First-principles data

GaVMoO6 in P42nm; r2SCAN+U; m$_e$*: 2.40 m_0